First-principles data

formula; space group; functional; remark; highest-frequency Γ mode without LO–TO splitting [cm-1]
NaAuS₂; Pmmm; PET-OMat-S (machine-learned potential); without LO-TO splitting; 315